DFT results

Crystal  Symmetry  Method  Remark  Energy of mixing from MgSe and HgSe in the F-43m structure [meV/atom]
ordered Mg0.25Hg0.75Se  P-43m  HSE  doubtful: it includes the strain energy of another functional's geometry  8.660